Calculated properties

## RuRh2Ag in P4/mmm
DFT (r2SCAN) results
formation energy: 0.12 eV/atom

## Tl$_2$KGaF$_6$ in Fm$\bar{3}$m
SevenNet-l3i5 (machine-learned potential) results
formation energy: -2.44 eV/atom

## Zr3MoSi2 in Cmmm
mBEEF results
remark: doubtful: it includes the strain energy of another functional's geometry
formation energy: -0.48 eV/atom

## Ca$_4$HgO$_5$ in I4/m
DFT-LDA results
formation energy: -2.96 eV/atom